DFT-r2SCAN predicts that V5IrSi2 (vanadium iridium silicide) (P-4m2, no. 115) has an atomic volume of 12.8 Å^3/atom.